crystal  system  functional  remark  ¹⁷O quadrupolar coupling constant C_Q [MHz]
low-density a-InGaZnO$_{4}$ model with ρ = 5.24 g·cm⁻³  O atom (bonded to 1 Ga and 3 Zn; 2.78 Å from the defect) at an O vacancy (charge 0; the missing O was bonded to 1 Ga and 2 Zn; nearest metals Ga at 1.6 Å, Zn at 1.7 Å, Zn at 2.1 Å, Zn at 2.9 Å and Ga at 3.0 Å)  HSE06 on r2SCAN geometries  such values missed their lab check; a learned potential made the glass; includes a lasting rearrangement of the glass  3.50